{"compound": "4H-CSi", "system": "Rhᵢ center, 4H polytype, charge +2, spin 1/2, about Cs symmetry", "method": "PBEsol on HSE06 geometries", "total carbon spin population [electrons]": 0.33, "total rhodium spin population [electrons]": 0.44, "total silicon spin population [electrons]": 0.23}